Computed values

crystal  space group  case  theory  result
SrFe2N3  No. 14  -  r2SCAN  largest atomic moment 2.19 μB; magnetisation 0.00 T; lead of parallel spins over the best other order -128 meV per magnetic atom
RbLiMgI4  No. 82  -  r2SCAN  calculated band gap 4.49 eV
tin hypothiodiphosphate  No. 36  -  HSE06  calculated least direct gap 3.24 eV
KCaBiF6  P-6  -  HSE06  energy of formation -3.08 eV/atom
Lu3Pt5Al  No. 189  non-spin-polarized  PBE  volume 18.7 Å³/atom
CuRhSe2  No. 164  -  HSE06  calculated least direct gap 0.33 eV
Ca2Fe3O8  No. 5  -  r²SCAN+U  energy of formation -1.98 eV/atom
CsTiO(PO4)  No. 147  -  r2SCAN  energy of formation -2.71 eV/atom